Formula, Space group, System, Method, Remark, Atomic volume [Å³ per atom]
Cs2Ca2SbBi, No. 99, -, SevenNet-0 (machine-learned potential), doubtful: it relaxed to a cell whose proportions differ from the given one's by over 8%, 45.7
In3AlP2As2, No. 156, uniaxially strained by -1.5% along [1-100], CHGNet 0.3.0 (machine-learned potential), -, 25.9
Rb2TeCl2Br4, No. 87, -, revPBE0, -, 38.4
Ba2BeN2, No. 139, uniaxially strained by -1.5% along [100], mBEEF, -, 20.3
CdSnSTe, No. 8, -, BEEF-vdW, -, 33.5
Co5Al4Ge, No. 123, uniaxially strained by +1% along [001], BEEF-vdW, -, 11.8
Cd2C, No. 225, -, LDA, -, 15.7
NaAgCd4Ga2Se8, No. 6, -, r²SCAN, -, 27.4
ZrS2, No. 227, -, LDA, -, 22.0
ordered Si0.5Ge0.5Cl2, No. 31, -, PET-MAD-S 1.6+D3(BJ) (machine-learned potential), -, 28.4
CaAgIn2, R3m, -, optB88-vdW, -, 26.3
CsKLi2ZrSe4, No. 3, uniaxially strained by -2% along [100], PET-MAD-S 1.6 (machine-learned potential), -, 30.6